Calculated properties

At the rVV10 level, α-NaSbS2 shows a formation energy from the elements of -0.75 eV per atom.

At the revPBE+D3 level, L12 YbIn3 shows a formation energy from the elements of -0.43 eV per atom.